Simulation summary

With r2SCAN meta-GGA, we obtain for Mg₇BeSi₁₆O₄₀ in P2, #3 an electronic part of the relative permittivity at the r²SCAN level of 2.22.

Calculations on ZnAl2SnN4 in P-42m with r2SCAN meta-GGA yield an electronic part of the relative permittivity at the r²SCAN level of 5.31.

Calculations on Ga₄Te₃Se₃ in P1, #1 with r2SCAN meta-GGA yield an electronic part of the relative permittivity at the r²SCAN level of 8.21.

Calculations on Li2LaAlSe4 in I-42m with r2SCAN meta-GGA yield an electronic part of the relative permittivity at the r²SCAN level of 6.17.

With r2SCAN meta-GGA, we obtain for Zn₇BeTe₈ in F-43m, #216 an electronic part of the relative permittivity at the r²SCAN level of 7.70.

Calculations on TlPS₄ in I-4, #82 with r2SCAN meta-GGA yield an electronic part of the relative permittivity at the r²SCAN level of 6.65.

With r2SCAN meta-GGA, we obtain for zinc-blende GaN in F-43m, #216 an electronic part of the relative permittivity at the r²SCAN level of 5.52. As measured, GaN (F-43m) has an electronic permittivity of 5.35 (zinc blende, single crystal, 300 K).

Calculations on Cs₈Zn₃BeTi₄O₁₆ in Pm, #6 with r2SCAN meta-GGA yield an electronic part of the relative permittivity at the r²SCAN level of 3.13.

With r2SCAN meta-GGA, we obtain for HfGe₄S₆ in P-1, #2 an electronic part of the relative permittivity at the r²SCAN level of 9.43.

With r2SCAN meta-GGA, we obtain for MnAlSi in P4/mmm, #123 an electronic part of the relative permittivity at the r²SCAN level of 20.77.

Calculations on ZnAlIrO₄ in Imma, #74 with r2SCAN meta-GGA yield an electronic part of the relative permittivity at the r²SCAN level of 4.58.

Calculations on CaBeF₄ in I4₁/a, #88 with r2SCAN meta-GGA yield an electronic part of the relative permittivity at the r²SCAN level of 2.14.

Calculations on Sr₂PaP₃ in C2/c, #15 with r2SCAN meta-GGA yield an electronic part of the relative permittivity at the r²SCAN level of 10.50.

With r2SCAN meta-GGA, we obtain for defect chalcopyrite CdAl2S4 in I-4 an electronic part of the relative permittivity at the r²SCAN level of 4.71.

With r2SCAN meta-GGA, we obtain for CsBa2SiO4F in I4/mcm an electronic part of the relative permittivity at the r²SCAN level of 3.15.

Calculations on AlF₃ in P4/nmm, #129 with r2SCAN meta-GGA yield an electronic part of the relative permittivity at the r²SCAN level of 1.85.